Computed values

compound	space group	system	method	remark	lowest Γ-point phonon frequency excluding acoustic modes (imaginary reported as negative) [cm⁻¹]
MgZn2S2Se	I4mm	-	PET-OMAD-S (machine-learned potential)	-	36.23
Hf3Fe4Al	R-3m	-	PET-OMat-S (machine-learned potential)	-	111.0
orthorhombic MnSnPAs	I212121	-	PET-OMat-S (machine-learned potential)	not the ground state; doubtful: it relaxed to a cell whose proportions differ from the given one's by over 8%	60.90
monoclinic C4H12Br4CuN2	C2/c	under 9 GPa	rVV10	doubtful: the cell isn't fully relaxed	41.25